Formula  Space group  Functional  N(EF) [per eV per atom]
BiSnLa6  P4/mmm, No. 123  DFT-r2SCAN  1.31
antiperovskite PtMn3N  Pm-3m, No. 221  DFT-r2SCAN  0.35
Sr3ScHf2O9  P-3m1  DFT-r2SCAN  0.32
ZrTi5C6  C2/m  DFT-r2SCAN  0.13
Ir9RhCo2  P4/mmm, No. 123  DFT-r2SCAN  0.91
Zn7Co5Sc  Imm2, No. 44  DFT-r2SCAN  0.37
PdRhNiTa  Pmmm, No. 47  DFT-r2SCAN  0.14
ZnMg3Sr2  R-3m, No. 166  DFT-r2SCAN  0.75